compound	symmetry	theory	mixing enthalpy with respect to I-42d CuGaSe2 and I-42d CuGaTe2 [meV per atom]
CuGaTeSe	Cc	PBEsol+D3(BJ)	8.813